Relaxed structures from a DFT study of SiH3Cl adsorbed on Si-terminated CoSi2(111) precovered with 3.4 acac per nm²

They can include metastable forms and reference structures, such as a clean host or a free molecule. Learned potentials proposed many of the starting structures, and made any amorphous part.

A slab (C25ClCo48H38O10Si97), relaxed in rev-vdW-DF2 with the first 72 atoms held:
219
Lattice="13.1029 0 0 -6.5515 11.3475 0 0 0 32.5" pbc="T T F"
Si 4.368 0 6
Si 10.919 0 6
Si 1.092 1.891 6
Si 7.643 1.891 6
Si -2.184 3.783 6
Si 4.368 3.783 6
Si 1.092 5.674 6
Si 7.643 5.674 6
Si -2.184 7.565 6
Si 4.368 7.565 6
Si -5.46 9.456 6
Si 1.092 9.456 6
Co 2.184 0 6.772
Co 8.735 0 6.772
Co -1.092 1.891 6.772
Co 5.46 1.891 6.772
Co 2.184 3.783 6.772
Co 8.735 3.783 6.772
Co -1.092 5.674 6.772
Co 5.459 5.674 6.772
Co -4.368 7.565 6.772
Co 2.184 7.565 6.772
Co -1.092 9.456 6.772
Co 5.459 9.456 6.772
Si 0 0 7.544
Si 6.551 0 7.544
Si 3.276 1.891 7.544
Si 9.827 1.891 7.544
Si 0 3.783 7.544
Si 6.551 3.783 7.544
Si -3.276 5.674 7.544
Si 3.276 5.674 7.544
Si 0 7.565 7.544
Si 6.551 7.565 7.544
Si -3.276 9.456 7.544
Si 3.276 9.456 7.544
Si 2.184 0 9.088
Si 8.735 0 9.088
Si -1.092 1.891 9.088
Si 5.46 1.891 9.088
Si 2.184 3.783 9.088
Si 8.735 3.783 9.088
Si -1.092 5.674 9.088
Si 5.459 5.674 9.088
Si -4.368 7.565 9.088
Si 2.184 7.565 9.088
Si -1.092 9.456 9.088
Si 5.459 9.456 9.088
Co 0 0 9.861
Co 6.551 0 9.861
Co 3.276 1.891 9.861
Co 9.827 1.891 9.861
Co 0 3.783 9.861
Co 6.551 3.783 9.861
Co -3.276 5.674 9.861
Co 3.276 5.674 9.861
Co 0 7.565 9.861
Co 6.551 7.565 9.861
Co -3.276 9.456 9.861
Co 3.276 9.456 9.861
Si 4.368 0 10.633
Si 10.919 0 10.633
Si 1.092 1.891 10.633
Si 7.643 1.891 10.633
Si -2.184 3.783 10.633
Si 4.368 3.783 10.633
Si 1.092 5.674 10.633
Si 7.643 5.674 10.633
Si -2.184 7.565 10.633
Si 4.368 7.565 10.633
Si -5.46 9.456 10.633
Si 1.092 9.456 10.633
Si 13.088 0.001 12.171
Si 3.277 1.894 12.163
Si 9.834 1.888 12.178
Si -0.002 3.782 12.182
Si 6.55 3.782 12.174
Si -3.276 5.674 12.179
Si 3.28 5.676 12.179
Si 0.014 7.565 12.182
Si 6.535 7.567 12.174
Si -3.273 9.446 12.164
Si 3.279 9.459 12.179
Si 0.018 11.332 12.171
Co 7.652 1.887 12.944
Co 7.633 5.673 12.929
Co -2.172 7.569 12.931
Co 4.358 7.568 12.948
Co 1.105 9.444 12.949
Co -2.169 11.334 12.947
Co 10.925 0.003 12.964
Co 1.089 1.892 12.983
Co -2.184 3.79 12.951
Co 4.371 3.776 12.973
Co 1.095 5.679 12.952
Co 7.63 9.452 12.963
Si -4.36 11.34 13.545
Si 5.466 1.878 13.607
Si 2.185 3.79 13.641
Si -4.362 7.565 13.628
Si 11.999 1.897 13.69
Si 8.727 3.778 13.661
Si -1.083 5.671 13.677
Si 5.454 5.681 13.684
Si 2.19 7.559 13.726
Si -1.078 9.457 13.688
Si 5.442 9.452 13.687
Si 2.182 11.344 13.68
Si 7.631 5.719 15.243
Si -2.14 7.56 15.238
Si 10.881 0.01 15.308
Si 7.627 1.916 15.286
Si 4.38 3.839 15.334
Si 10.888 3.8 15.285
Si 1.097 5.666 15.291
Si 4.35 7.573 15.283
Si 1.12 9.429 15.276
Si 7.586 9.421 15.321
Si -2.166 11.312 15.286
Si 1.03 1.916 15.35
Co -4.404 11.34 15.744
Co 5.429 1.884 15.832
Co 2.202 3.764 15.891
Co 8.696 3.83 15.937
Co -4.327 7.583 15.888
Co 8.699 0.018 15.952
Co 11.96 1.917 15.977
Co -1.092 5.676 15.966
Co 5.46 5.715 15.97
Co 2.198 7.521 16.036
Co -1.056 9.454 15.988
Co 5.404 9.456 15.967
Si 3.268 1.845 16.612
Si -3.29 5.7 16.608
Si -3.259 9.46 16.578
Si 9.729 1.938 16.715
Si -0.002 3.809 16.701
Si 6.535 3.815 16.659
Si 6.63 7.536 16.719
Si 0.013 7.574 16.678
Si -6.54 11.328 16.663
Si 6.559 0.015 16.752
Si 3.273 5.639 16.824
Si 3.165 9.486 16.787
H 11.07 0.323 18.017
H 4.663 7.969 18.053
O 6.282 3.12 18.25
O -3.556 10.004 18.19
O 3.197 1.405 18.275
O 0.582 4.011 18.382
O 6.362 0.32 18.453
O 9.508 2.131 18.533
O 7.001 7.559 18.498
O -6.191 11.334 18.452
O 3.329 5.306 18.569
O 2.946 9.564 18.628
H -1.458 5.837 18.658
C 11.358 0.813 18.948
C 4.925 8.438 19.004
C 12.671 0.57 19.326
H 8.244 4.684 19.297
C 0.344 4.945 19.287
H -1.587 8.489 19.304
C 10.414 1.739 19.393
C 6.833 3.112 19.438
C 6.234 8.17 19.38
C -3.029 10.029 19.387
C 3.427 1.182 19.54
C 3.893 9.248 19.479
H -1.702 4.394 19.627
C -1.072 5.29 19.553
C 6.725 0.613 19.676
C 2.763 5.564 19.727
H -3.221 7.922 19.671
H 6.628 5.215 19.761
C 7.366 4.413 19.924
C -2.502 8.731 19.888
H 4.323 3.037 20.037
C 1.387 5.562 19.986
H 0.997 10.032 20.039
C -2.953 11.241 20.076
C 6.935 1.913 20.151
H 2.578 2.987 20.294
C 3.503 2.396 20.398
H -1.183 5.928 20.439
H 4.504 6.553 20.508
H 7.561 9.426 20.479
C 0.208 0.989 20.61
H 0.45 2.067 20.568
C 6.942 8.526 20.646
C 0.383 10.777 20.568
H 1.152 0.446 20.745
H 9.686 3.228 20.742
C 10.339 2.349 20.76
C 3.723 5.856 20.843
H -0.583 10.298 20.789
H 1.087 6.064 20.911
H 7.631 7.708 20.906
C 3.716 9.748 20.878
H 3.156 10.689 20.873
H 7.661 4.376 20.982
H -2.249 8.75 20.957
H 11.331 2.641 21.131
H -2.665 11.198 21.128
H 7.285 1.992 21.183
H 4.23 4.927 21.156
H 4.677 9.903 21.381
H -0.449 0.819 21.475
H 9.924 1.622 21.481
H 3.671 2.15 21.456
H -3.541 6.147 21.537
H 6.263 8.705 21.487
H 3.141 9.009 21.466
H 0.857 11.055 21.52
H 3.205 6.265 21.722
Si -3.175 5.983 22.966
H 10.043 4.542 23.316
Cl -1.331 6.874 23.28
H 8.933 6.655 23.844

A slab (C25ClCo48H38O10Si97), relaxed in rev-vdW-DF2 with the first 72 atoms held:
219
Lattice="13.1029 0 0 -6.5515 11.3475 0 0 0 32.5" pbc="T T F"
Si 4.368 0 6
Si 10.919 0 6
Si 1.092 1.891 6
Si 7.643 1.891 6
Si -2.184 3.783 6
Si 4.368 3.783 6
Si 1.092 5.674 6
Si 7.643 5.674 6
Si -2.184 7.565 6
Si 4.368 7.565 6
Si -5.46 9.456 6
Si 1.092 9.456 6
Co 2.184 0 6.772
Co 8.735 0 6.772
Co -1.092 1.891 6.772
Co 5.46 1.891 6.772
Co 2.184 3.783 6.772
Co 8.735 3.783 6.772
Co -1.092 5.674 6.772
Co 5.459 5.674 6.772
Co -4.368 7.565 6.772
Co 2.184 7.565 6.772
Co -1.092 9.456 6.772
Co 5.459 9.456 6.772
Si 0 0 7.544
Si 6.551 0 7.544
Si 3.276 1.891 7.544
Si 9.827 1.891 7.544
Si 0 3.783 7.544
Si 6.551 3.783 7.544
Si -3.276 5.674 7.544
Si 3.276 5.674 7.544
Si 0 7.565 7.544
Si 6.551 7.565 7.544
Si -3.276 9.456 7.544
Si 3.276 9.456 7.544
Si 2.184 0 9.088
Si 8.735 0 9.088
Si -1.092 1.891 9.088
Si 5.46 1.891 9.088
Si 2.184 3.783 9.088
Si 8.735 3.783 9.088
Si -1.092 5.674 9.088
Si 5.459 5.674 9.088
Si -4.368 7.565 9.088
Si 2.184 7.565 9.088
Si -1.092 9.456 9.088
Si 5.459 9.456 9.088
Co 0 0 9.861
Co 6.551 0 9.861
Co 3.276 1.891 9.861
Co 9.827 1.891 9.861
Co 0 3.783 9.861
Co 6.551 3.783 9.861
Co -3.276 5.674 9.861
Co 3.276 5.674 9.861
Co 0 7.565 9.861
Co 6.551 7.565 9.861
Co -3.276 9.456 9.861
Co 3.276 9.456 9.861
Si 4.368 0 10.633
Si 10.919 0 10.633
Si 1.092 1.891 10.633
Si 7.643 1.891 10.633
Si -2.184 3.783 10.633
Si 4.368 3.783 10.633
Si 1.092 5.674 10.633
Si 7.643 5.674 10.633
Si -2.184 7.565 10.633
Si 4.368 7.565 10.633
Si -5.46 9.456 10.633
Si 1.092 9.456 10.633
Si 13.078 0 12.186
Si 3.262 1.902 12.171
Si 9.843 1.859 12.181
Si 6.554 3.75 12.178
Si 0.015 3.776 12.181
Si -3.261 5.665 12.173
Si 3.284 5.671 12.182
Si 6.549 7.549 12.175
Si -0.002 7.569 12.177
Si -3.306 9.464 12.175
Si 3.27 9.45 12.199
Si -0.012 11.332 12.188
Co 4.346 0.01 12.943
Co 7.662 1.85 12.933
Co -2.167 3.768 12.904
Co 4.371 3.774 12.95
Co 7.661 5.64 12.905
Co 1.101 5.677 12.947
Co -2.197 7.576 12.919
Co 1.082 1.891 12.971
Co 4.379 7.568 12.955
Co 7.601 9.447 12.967
Co 1.084 9.458 12.966
Co 4.354 11.327 12.994
Si -4.397 11.339 13.644
Si 5.475 1.886 13.688
Si 12.008 1.881 13.742
Si 8.766 3.735 13.68
Si 2.195 3.787 13.7
Si -1.083 5.686 13.657
Si 5.48 5.671 13.678
Si 2.191 7.561 13.693
Si 8.716 7.563 13.661
Si -1.117 9.457 13.68
Si 5.44 9.464 13.792
Si 2.181 11.324 13.785
Si 7.69 1.881 15.236
Si -2.129 3.827 15.18
Si 7.756 5.536 15.173
Si -2.247 7.553 15.233
Si 4.336 0.046 15.253
Si 10.926 0.013 15.333
Si 1.031 1.985 15.324
Si 4.437 3.847 15.285
Si 1.079 5.63 15.296
Si 4.373 7.529 15.27
Si 1.023 9.457 15.284
Si 7.606 9.467 15.304
Co 2.145 0.077 15.882
Co -1.104 5.716 15.932
Co 5.506 1.938 15.966
Co 8.848 3.675 16.015
Co 2.254 3.798 15.98
Co 5.621 5.747 15.981
Co 2.13 7.521 15.969
Co 8.627 7.513 15.952
Co -1.194 9.457 15.973
Co 11.943 1.929 16.066
Co 5.427 9.458 16.116
Co 2.14 11.318 16.119
Si 3.203 9.372 16.535
Si 6.634 3.791 16.648
Si -3.263 5.659 16.63
Si -3.37 9.415 16.633
Si -0.125 11.33 16.594
Si 3.369 1.865 16.733
Si -0.006 0.065 16.788
Si -0.067 3.862 16.821
Si 3.44 5.656 16.758
Si -0.131 7.604 16.776
Si 10.114 2.331 17.311
Si 6.883 7.064 17.31
O 9.227 0.858 17.992
H 1.383 2.326 17.98
H 1.58 6.488 17.952
O 5.91 8.378 18.05
O -4.142 9.781 18.159
O 3.589 1.527 18.541
O 6.521 11.289 18.529
O 3.681 5.639 18.556
O -0.328 7.698 18.584
O -0.108 4.099 18.659
O 7.61 6.538 18.84
O 10.377 3.037 18.931
H 1.809 9.903 18.894
C 1.611 2.606 19.008
C 1.663 6.636 19.037
H 0.453 10.99 19.131
H 4.336 10.208 19.151
C 8.893 0.605 19.252
C 5.641 8.529 19.349
H 3.528 8.642 19.304
C 2.812 2.067 19.448
H 7.809 3.92 19.401
H 5.329 4.145 19.422
C -3.902 10.035 19.419
H -1.789 10.236 19.444
H 6.354 1.889 19.487
C 0.737 3.564 19.502
C 2.879 6.142 19.481
C 0.549 7.322 19.494
C 1.48 10.771 19.49
H -2.352 8.599 19.733
C 4.383 9.237 19.672
Si 6.509 3.33 19.787
C -6.105 11.218 19.755
C 7.496 7.092 20.03
C -2.573 9.653 19.964
C 9.985 2.63 20.103
C -4.882 10.681 20.171
C 9.277 1.439 20.292
C 6.473 7.99 20.323
H -0.718 1.524 20.401
H -3.598 6.687 20.593
H 1.447 10.526 20.56
C 12.663 0.526 20.772
C 3.33 2.056 20.849
H 4.27 9.379 20.756
C 0.668 4.041 20.92
H -2.374 4.464 20.901
C 3.448 6.12 20.86
H 4.382 6.705 20.886
C 0.183 7.681 20.899
H 5.168 11.326 20.904
H 4.063 1.247 20.966
H 0.05 4.943 20.981
C 8.496 6.639 21.037
H 0.031 8.767 20.992
H -2.506 9.826 21.047
H 3.853 2.998 21.079
H 3.738 5.094 21.137
H -0.777 7.205 21.164
H -4.67 10.786 21.236
H 8.958 1.18 21.302
C 10.323 3.512 21.262
H 1.666 4.253 21.324
H 8.312 5.59 21.318
H 6.321 8.292 21.359
H 2.52 1.933 21.579
H 0.221 3.265 21.562
H 2.754 6.512 21.612
H 0.943 7.363 21.621
H 0.054 0.616 21.749
H 11.07 3.026 21.913
Cl 6.544 3.42 21.942
H 9.43 3.69 21.88
H 8.462 7.258 21.944

A slab (C25ClCo48H38O10Si97), relaxed in rev-vdW-DF2 with the first 72 atoms held:
219
Lattice="13.1029 0 0 -6.5515 11.3475 0 0 0 32.5" pbc="T T F"
Si 4.368 0 6
Si 10.919 0 6
Si 1.092 1.891 6
Si 7.643 1.891 6
Si -2.184 3.783 6
Si 4.368 3.783 6
Si 1.092 5.674 6
Si 7.643 5.674 6
Si -2.184 7.565 6
Si 4.368 7.565 6
Si -5.46 9.456 6
Si 1.092 9.456 6
Co 2.184 0 6.772
Co 8.735 0 6.772
Co -1.092 1.891 6.772
Co 5.46 1.891 6.772
Co 2.184 3.783 6.772
Co 8.735 3.783 6.772
Co -1.092 5.674 6.772
Co 5.459 5.674 6.772
Co -4.368 7.565 6.772
Co 2.184 7.565 6.772
Co -1.092 9.456 6.772
Co 5.459 9.456 6.772
Si 0 0 7.544
Si 6.551 0 7.544
Si 3.276 1.891 7.544
Si 9.827 1.891 7.544
Si 0 3.783 7.544
Si 6.551 3.783 7.544
Si -3.276 5.674 7.544
Si 3.276 5.674 7.544
Si 0 7.565 7.544
Si 6.551 7.565 7.544
Si -3.276 9.456 7.544
Si 3.276 9.456 7.544
Si 2.184 0 9.088
Si 8.735 0 9.088
Si -1.092 1.891 9.088
Si 5.46 1.891 9.088
Si 2.184 3.783 9.088
Si 8.735 3.783 9.088
Si -1.092 5.674 9.088
Si 5.459 5.674 9.088
Si -4.368 7.565 9.088
Si 2.184 7.565 9.088
Si -1.092 9.456 9.088
Si 5.459 9.456 9.088
Co 0 0 9.861
Co 6.551 0 9.861
Co 3.276 1.891 9.861
Co 9.827 1.891 9.861
Co 0 3.783 9.861
Co 6.551 3.783 9.861
Co -3.276 5.674 9.861
Co 3.276 5.674 9.861
Co 0 7.565 9.861
Co 6.551 7.565 9.861
Co -3.276 9.456 9.861
Co 3.276 9.456 9.861
Si 4.368 0 10.633
Si 10.919 0 10.633
Si 1.092 1.891 10.633
Si 7.643 1.891 10.633
Si -2.184 3.783 10.633
Si 4.368 3.783 10.633
Si 1.092 5.674 10.633
Si 7.643 5.674 10.633
Si -2.184 7.565 10.633
Si 4.368 7.565 10.633
Si -5.46 9.456 10.633
Si 1.092 9.456 10.633
Si 13.088 -0.001 12.173
Si 3.273 1.891 12.163
Si 9.834 1.89 12.178
Si -0.002 3.779 12.183
Si 6.55 3.781 12.172
Si -3.276 5.675 12.18
Si 3.276 5.675 12.178
Si 0.011 7.564 12.183
Si 6.533 7.566 12.173
Si -3.275 9.445 12.165
Si 3.276 9.461 12.178
Si 0.018 11.331 12.17
Co 7.654 1.886 12.944
Co -2.183 3.791 12.948
Co 7.633 5.671 12.934
Co -2.172 7.57 12.937
Co 4.354 7.569 12.946
Co 1.101 9.444 12.949
Co -2.169 11.331 12.943
Co 10.923 0.005 12.96
Co 1.089 1.887 12.983
Co 4.367 3.776 12.969
Co 1.092 5.676 12.953
Co 7.629 9.448 12.967
Si 5.466 1.877 13.585
Si 2.182 3.787 13.649
Si -4.363 7.563 13.624
Si -4.359 11.334 13.557
Si 11.998 1.898 13.696
Si 8.73 3.777 13.664
Si -1.087 5.672 13.682
Si 5.451 5.682 13.672
Si 2.183 7.557 13.719
Si -1.08 9.458 13.699
Si 5.44 9.454 13.685
Si 2.181 11.343 13.683
Si -2.145 7.574 15.248
Si 10.876 0.022 15.301
Si 1.02 1.916 15.347
Si 7.634 1.914 15.29
Si 10.888 3.801 15.281
Si 4.368 3.859 15.326
Si 1.085 5.659 15.292
Si 7.626 5.717 15.255
Si 4.334 7.584 15.28
Si 1.112 9.429 15.274
Si 7.573 9.427 15.331
Si -2.176 11.324 15.279
Co 5.428 1.908 15.801
Co -4.413 11.336 15.761
Co 2.191 3.762 15.905
Co 8.699 3.828 15.942
Co -4.334 7.589 15.88
Co 8.696 0.014 15.959
Co 11.956 1.922 15.987
Co -1.1 5.679 15.973
Co 5.45 5.731 15.953
Co 2.179 7.519 16.023
Co -1.062 9.472 16.006
Co 5.387 9.465 15.963
Si 3.27 1.861 16.575
Si 6.529 3.826 16.647
Si 9.808 5.704 16.608
Si -3.262 9.469 16.616
Si 6.55 0.031 16.74
Si 9.731 1.934 16.731
Si -0.012 3.812 16.725
Si 6.621 7.548 16.716
Si -0.003 7.578 16.683
Si 6.547 11.331 16.671
Si 3.259 5.644 16.811
Si 3.155 9.481 16.782
H 11.029 0.247 18.034
H 4.624 7.91 18.019
O 3.293 1.158 18.155
O 6.264 3.289 18.284
O -3.548 9.796 18.28
O 6.34 0.563 18.381
O 0.563 4.028 18.412
O 6.981 7.599 18.491
O -6.212 11.309 18.463
O 9.494 2.093 18.556
O 3.316 5.324 18.555
O 2.858 9.448 18.62
H -1.509 5.838 18.735
C 11.313 0.726 18.971
C 4.854 8.355 18.99
C 12.632 0.505 19.345
H 8.288 4.76 19.322
C 0.333 4.974 19.308
C 3.408 1.095 19.45
C 10.38 1.667 19.419
C 6.174 8.179 19.364
C 6.819 3.248 19.47
C 3.766 9.078 19.488
C -3.054 9.943 19.485
C 6.68 0.759 19.627
C -1.087 5.288 19.609
H -1.658 8.356 19.588
H -1.689 4.372 19.687
C 2.762 5.577 19.718
H 4.205 3.025 19.814
H 6.705 5.354 19.813
H 1.054 10.222 19.866
H 2.452 2.923 19.97
C 7.41 4.522 19.962
C 1.384 5.604 19.981
H -3.314 7.877 19.98
C -2.574 8.681 20.124
C -2.987 11.198 20.09
C 6.883 2.037 20.165
C 3.39 2.384 20.189
H 7.654 9.348 20.332
C 0.37 10.874 20.432
H -1.2 5.905 20.511
H 4.59 6.389 20.514
C 0.162 0.919 20.634
H 0.392 2 20.596
C 6.859 8.637 20.608
H -0.571 10.318 20.557
H 1.113 0.388 20.766
C 10.312 2.264 20.791
H 9.63 3.12 20.794
C 3.732 5.789 20.846
H 1.098 6.121 20.902
C 3.485 9.412 20.918
H 7.721 4.468 21.014
H 11.302 2.591 21.139
H 7.348 7.778 21.098
H 3.439 10.503 21.063
H 7.227 2.078 21.199
H 4.126 4.816 21.19
H -2.343 8.804 21.191
H 2.497 9.005 21.19
H -2.747 11.228 21.155
H 3.497 2.241 21.272
H 6.183 9.121 21.32
H 0.788 11.1 21.423
H 12.611 0.733 21.497
H 9.945 1.519 21.518
H 4.23 8.982 21.595
H 3.247 6.273 21.706
H 1.494 3.834 22.382
H -0.462 2.899 23.515
Si 0.995 3.185 23.621
Cl 1.987 1.382 23.872
H 1.267 4.029 24.815

A slab (C25ClCo48H38O10Si97), relaxed in rev-vdW-DF2 with the first 72 atoms held:
219
Lattice="13.1029 0 0 -6.5515 11.3475 0 0 0 32.5" pbc="T T F"
Si 4.368 0 6
Si 10.919 0 6
Si 1.092 1.891 6
Si 7.643 1.891 6
Si -2.184 3.783 6
Si 4.368 3.783 6
Si 1.092 5.674 6
Si 7.643 5.674 6
Si -2.184 7.565 6
Si 4.368 7.565 6
Si -5.46 9.456 6
Si 1.092 9.456 6
Co 2.184 0 6.772
Co 8.735 0 6.772
Co -1.092 1.891 6.772
Co 5.46 1.891 6.772
Co 2.184 3.783 6.772
Co 8.735 3.783 6.772
Co -1.092 5.674 6.772
Co 5.459 5.674 6.772
Co -4.368 7.565 6.772
Co 2.184 7.565 6.772
Co -1.092 9.456 6.772
Co 5.459 9.456 6.772
Si 0 0 7.544
Si 6.551 0 7.544
Si 3.276 1.891 7.544
Si 9.827 1.891 7.544
Si 0 3.783 7.544
Si 6.551 3.783 7.544
Si -3.276 5.674 7.544
Si 3.276 5.674 7.544
Si 0 7.565 7.544
Si 6.551 7.565 7.544
Si -3.276 9.456 7.544
Si 3.276 9.456 7.544
Si 2.184 0 9.088
Si 8.735 0 9.088
Si -1.092 1.891 9.088
Si 5.46 1.891 9.088
Si 2.184 3.783 9.088
Si 8.735 3.783 9.088
Si -1.092 5.674 9.088
Si 5.459 5.674 9.088
Si -4.368 7.565 9.088
Si 2.184 7.565 9.088
Si -1.092 9.456 9.088
Si 5.459 9.456 9.088
Co 0 0 9.861
Co 6.551 0 9.861
Co 3.276 1.891 9.861
Co 9.827 1.891 9.861
Co 0 3.783 9.861
Co 6.551 3.783 9.861
Co -3.276 5.674 9.861
Co 3.276 5.674 9.861
Co 0 7.565 9.861
Co 6.551 7.565 9.861
Co -3.276 9.456 9.861
Co 3.276 9.456 9.861
Si 4.368 0 10.633
Si 10.919 0 10.633
Si 1.092 1.891 10.633
Si 7.643 1.891 10.633
Si -2.184 3.783 10.633
Si 4.368 3.783 10.633
Si 1.092 5.674 10.633
Si 7.643 5.674 10.633
Si -2.184 7.565 10.633
Si 4.368 7.565 10.633
Si -5.46 9.456 10.633
Si 1.092 9.456 10.633
Si 13.088 0.002 12.172
Si 3.274 1.894 12.163
Si 9.835 1.89 12.177
Si -0.001 3.782 12.183
Si 6.55 3.784 12.173
Si -3.276 5.675 12.18
Si 3.278 5.677 12.179
Si 0.013 7.566 12.183
Si 6.533 7.568 12.173
Si -3.275 9.446 12.164
Si 3.278 9.461 12.178
Si 0.019 11.332 12.169
Co 7.655 1.889 12.942
Co 7.632 5.674 12.931
Co -2.173 7.571 12.934
Co 4.355 7.571 12.947
Co 1.103 9.445 12.95
Co -2.169 11.333 12.943
Co 10.925 0.005 12.964
Co 1.089 1.89 12.985
Co -2.183 3.791 12.951
Co 4.369 3.777 12.97
Co 1.094 5.679 12.953
Co 7.629 9.451 12.964
Si 5.467 1.878 13.589
Si 2.183 3.79 13.649
Si -4.363 7.566 13.627
Si -4.358 11.336 13.551
Si 11.999 1.899 13.694
Si 8.729 3.78 13.659
Si -1.085 5.675 13.678
Si 5.451 5.684 13.682
Si 2.186 7.561 13.724
Si -1.08 9.459 13.692
Si 5.441 9.454 13.686
Si 2.182 11.346 13.678
Si 7.622 5.725 15.249
Si -2.148 7.574 15.243
Si 10.878 0.022 15.306
Si 7.629 1.925 15.285
Si 10.888 3.807 15.286
Si 4.371 3.854 15.328
Si 1.091 5.668 15.293
Si 4.342 7.582 15.283
Si 1.112 9.438 15.277
Si 7.578 9.43 15.325
Si -2.176 11.323 15.28
Si 1.023 1.923 15.35
Co 5.429 1.9 15.808
Co -4.41 11.343 15.752
Co 8.695 0.026 15.95
Co 2.193 3.768 15.905
Co 8.695 3.839 15.935
Co -4.336 7.593 15.886
Co 11.958 1.928 15.983
Co -1.097 5.685 15.966
Co 5.45 5.724 15.969
Co 2.187 7.529 16.031
Co -1.065 9.469 15.995
Co 5.394 9.467 15.965
Si 3.271 1.862 16.583
Si -3.296 5.709 16.603
Si -3.265 9.471 16.606
Si 6.551 0.033 16.744
Si 9.726 1.946 16.716
Si -0.006 3.822 16.722
Si 6.53 3.821 16.652
Si 6.618 7.548 16.719
Si 0.003 7.583 16.677
Si 6.556 11.334 16.667
Si 3.261 5.648 16.821
Si 3.158 9.492 16.78
H 11.062 0.315 18.017
H 4.638 7.962 18.044
O 3.286 1.225 18.185
O 6.282 3.156 18.252
O -3.558 9.868 18.256
O 6.363 0.378 18.435
O 0.543 4.042 18.42
O 9.501 2.129 18.535
O 6.981 7.568 18.499
O -6.196 11.336 18.458
O 3.299 5.323 18.569
O 2.922 9.561 18.621
H -1.506 5.883 18.677
C 11.347 0.802 18.95
C 4.894 8.424 19
C 12.659 0.565 19.331
H 8.247 4.709 19.287
C 0.31 5.004 19.299
C 10.402 1.729 19.397
C 6.83 3.147 19.442
C 6.202 8.161 19.383
C 3.422 1.127 19.475
H -1.644 8.409 19.524
C 3.863 9.236 19.476
C -3.061 9.974 19.462
C -1.108 5.345 19.571
C 6.705 0.652 19.667
H -1.728 4.442 19.658
C 2.74 5.604 19.723
H 6.639 5.249 19.764
H 4.261 3.035 19.872
C 7.375 4.445 19.924
H -3.298 7.889 19.871
H 2.508 2.962 20.049
C 1.359 5.637 19.975
H 0.976 10.069 20.018
C -2.573 8.697 20.059
C -2.986 11.218 20.092
C 6.915 1.948 20.156
C 3.439 2.401 20.242
H -1.227 5.984 20.457
H 4.55 6.469 20.493
H 7.507 9.404 20.52
C 0.348 10.804 20.546
C 0.193 0.989 20.615
H 0.444 2.064 20.561
C 6.889 8.501 20.664
H -0.622 10.321 20.733
H 1.132 0.44 20.759
C 10.329 2.33 20.767
H 9.649 3.188 20.768
C 3.703 5.865 20.844
H 1.064 6.204 20.864
H 7.575 7.682 20.928
C 3.69 9.74 20.873
H 3.092 10.658 20.869
H 7.681 4.413 20.979
H 11.317 2.654 21.118
H -2.357 8.78 21.134
H 7.255 2.018 21.191
H 4.114 4.91 21.219
H -2.736 11.226 21.155
H 3.558 2.233 21.32
H 4.654 9.943 21.356
H -0.469 0.834 21.479
H 9.958 1.587 21.493
H 6.194 8.667 21.495
H 3.161 8.985 21.483
H 0.798 11.069 21.512
H 3.211 6.367 21.689
H -0.4 4.087 22.292
H 1.998 3.663 22.605
Si 0.78 4.294 23.169
H 0.996 5.743 23.423
Cl 0.375 3.378 24.988
